First-principles data

| compound | space group | theory | Voigt–Reuss–Hill shear modulus [GPa] | Young's modulus (Voigt–Reuss–Hill average) [GPa] | Poisson's ratio ν$_{H}$ in the Hill approximation | Vickers hardness (empirical model) [GPa] | longitudinal sound velocity v$_{l}$ (polycrystalline) [km s⁻¹] | polycrystalline transverse sound velocity [km s⁻¹] |
|---|---|---|---|---|---|---|---|---|
| AlIn$_{3}$P$_{3}$Sb | Cm | SevenNet-l3i5 (machine-learned potential) | 27.60 | 71.05 | 0.287 | 4.167 | 4.542 | 2.481 |